| Compound | Space group | Method | Atomic volume [Å³ per atom] |
|---|---|---|---|
| trigonal Ni$_2$BeSi$_2$ | P$\bar{3}$m1 | r2SCAN | 11.2 |